Simulation summary

According to HSE06, ordered Na0.2Li0.8Cl (space group #12) has a computed minimum direct band gap of 7.38 eV and a computed energy gap including spin-orbit interaction of 7.35 eV. At the r2SCAN level, Hf2ZrIn (space group #123) shows a lightness (L*) of 80, a color coordinate a* of 4, a CIELAB b* of 4 and a CIELAB chroma C* of 6.